Simulation summary

| Formula | Symmetry | Functional | Shortest Cu–Se distance [Å] | Shortest Hf–Se distance [Å] | Shortest Ba–Se distance [Å] |
|---|---|---|---|---|---|
| Ba2Cu2HfSe5 | C2/m | r²SCAN+rVV10 | 2.41 | 2.69 | 3.14 |